a (1 0 0)-oriented PtLaMg surface [P4/nmm, #129] (4.2-Å-thick slab) was studied in DFT-r2SCAN, where its avg. NN distance rNN equals 2.750 Å, its distance between the top and bottom atomic planes of the slab equals 2.873 Å and its shortest interatomic contact equals 2.708 Å.
Within DFT-r2SCAN, the (100) surface of Ca2Pd2Cu [Immm] (4.2 Å film) is found to have an avg. NN distance rNN of 2.613 Å, a distance between the top and bottom atomic planes of the slab of 2.680 Å and a shortest interatomic contact of 2.437 Å.
a (1 0 0)-oriented V7Ge surface [I4/mmm, #139] (8.4-Å-thick slab) was studied in DFT-r2SCAN, where its avg. NN distance rNN equals 2.469 Å, its distance between the top and bottom atomic planes of the slab equals 6.673 Å and its shortest interatomic contact equals 2.419 Å.
Within DFT-PBEsol, a (001)-oriented film of TiErGe (roughly 8 Å in thickness, outermost Er sites occupied by Gd) is found to have an avg. NN distance rNN of 2.790 Å, a thickness between the outermost atoms of 5.219 Å and a nearest-neighbor distance between a substituted site and the rest of the film of 2.935 Å.
Within DFT-HSE06, a (0 0 1)-oriented TiBaO3 surface [C2/c, #15] (11.9-Å-thick slab) is found to have an avg. NN distance rNN of 1.944 Å, a distance between the top and bottom atomic planes of the slab of 10.68 Å and a shortest interatomic contact of 1.729 Å.
a (11-20)-oriented NiTe surface [R3m, #160] (15.5-Å-thick slab) was studied in DFT-r2SCAN, where its avg. NN distance rNN equals 2.505 Å, its distance between the top and bottom atomic planes of the slab equals 14.24 Å and its shortest interatomic contact equals 2.458 Å.
a (11-20)-oriented GaMnInF6 surface [P312, #149] (8.1-Å-thick slab) was studied in DFT-HSE06, where its avg. NN distance rNN equals 1.950 Å, its distance between the top and bottom atomic planes of the slab equals 7.740 Å and its shortest interatomic contact equals 1.787 Å.
The (001) surface of Y6AuAg5 [P2/m] (22.8 Å film) was studied in DFT-r2SCAN, where its avg. NN distance rNN equals 3.050 Å, its distance between the top and bottom atomic planes of the slab equals 20.54 Å and its shortest interatomic contact equals 2.985 Å.
Within DFT-HSE06, a (0 1 0)-oriented GaRbP surface [C2/m, #12] (4.0-Å-thick slab) is found to have an avg. NN distance rNN of 2.641 Å, a distance between the top and bottom atomic planes of the slab of 3.463 Å and a shortest interatomic contact of 2.311 Å.
a (0 1 0)-oriented Sn2BaTe3 surface [P-1, #2] (20.9-Å-thick slab) was studied in DFT-PBEsol, where its avg. NN distance rNN equals 3.069 Å, its distance between the top and bottom atomic planes of the slab equals 19.34 Å and its shortest interatomic contact equals 2.759 Å.
Within DFT-HSE06, a (1 1 0)-oriented TiKPSe5 surface [C2/m, #12] (13.5-Å-thick slab) is found to have an avg. NN distance rNN of 2.376 Å, a distance between the top and bottom atomic planes of the slab of 13.00 Å and a shortest interatomic contact of 2.144 Å.
Within DFT-r2SCAN, a (11-20)-oriented PtPdGe surface [P3m1, #156] (4.1-Å-thick slab) is found to have an avg. NN distance rNN of 2.436 Å, a distance between the top and bottom atomic planes of the slab of 2.837 Å and a shortest interatomic contact of 2.413 Å.
a (1 0 0)-oriented VO2 surface [P-1, #2] (13.8-Å-thick slab) was studied in DFT-r2SCAN, where its avg. NN distance rNN equals 1.734 Å, its distance between the top and bottom atomic planes of the slab equals 12.02 Å and its shortest interatomic contact equals 1.664 Å.
Within DFT-r2SCAN, a (1 0 1)-oriented Mn5V4Nb surface [P4/mmm, #123] (11.3-Å-thick slab) is found to have an avg. NN distance rNN of 2.382 Å, a distance between the top and bottom atomic planes of the slab of 10.45 Å and a shortest interatomic contact of 2.212 Å.
Within DFT-r2SCAN, a (1 0 0)-oriented CoZr2Sc surface [Pnma, #62] (6.2-Å-thick slab) is found to have an avg. NN distance rNN of 2.452 Å, a distance between the top and bottom atomic planes of the slab of 4.938 Å and a shortest interatomic contact of 2.369 Å.
Within DFT-PBEsol, a (0 1 0)-oriented Al5Cu2CoRh2 surface [Amm2, #38] (4.2-Å-thick slab) is found to have an avg. NN distance rNN of 2.496 Å, a distance between the top and bottom atomic planes of the slab of 2.476 Å and a shortest interatomic contact of 2.416 Å.
Within DFT-PBEsol, a (0 1 0)-oriented Ni5Fe4 surface [Immm, #71] (13.2-Å-thick slab) is found to have an avg. NN distance rNN of 2.401 Å and a shortest interatomic contact of 2.322 Å.
Within DFT-HSE06, a (1 0 0)-oriented ordered Sr0.5Ca0.5CrO4 surface [I-4m2, #119] (3.7-Å-thick slab) is found to have an avg. NN distance rNN of 1.758 Å, a distance between the top and bottom atomic planes of the slab of 2.541 Å and a shortest interatomic contact of 1.601 Å.
A (100)-oriented film of VNa2KSe4 (~11 Å thick, indexed on the ordered crystal's axes, outermost Se replaced by Te) was studied in DFT-PBEsol, where its avg. NN distance rNN equals 2.591 Å, its thickness between the outermost atoms equals 10.79 Å and its nearest-neighbor distance between a substituted site and the rest of the film equals 2.470 Å.
Within DFT-r2SCAN, a (1 0 0)-oriented AlB2PAs2 surface [Imm2, #44] (5.3-Å-thick slab) is found to have an avg. NN distance rNN of 2.048 Å, a distance between the top and bottom atomic planes of the slab of 4.032 Å and a shortest interatomic contact of 1.907 Å.
Within DFT-r2SCAN, a (11-20)-oriented ordered GaP0.5As0.5 surface [R-3m, #166] (9.8-Å-thick slab) is found to have an avg. NN distance rNN of 2.351 Å, a distance between the top and bottom atomic planes of the slab of 8.479 Å and a shortest interatomic contact of 2.281 Å.
The (100) surface of Ca4BiTe2I [I4/mmm] (9.5 Å film) was studied in DFT-HSE06, where its avg. NN distance rNN equals 3.125 Å, its distance between the top and bottom atomic planes of the slab equals 6.879 Å and its shortest interatomic contact equals 3.033 Å.
a (10-10)-oriented GaScMg surface [P63/mmc, #194] (8.2-Å-thick slab) was studied in DFT-r2SCAN, where its avg. NN distance rNN equals 2.803 Å, its distance between the top and bottom atomic planes of the slab equals 6.970 Å and its shortest interatomic contact equals 2.747 Å.
The (11-20) surface of SrCuBi [P63/mmc] (4.6 Å film) was studied in DFT-r2SCAN, where its avg. NN distance rNN equals 2.739 Å, its distance between the top and bottom atomic planes of the slab equals 2.721 Å and its shortest interatomic contact equals 2.590 Å.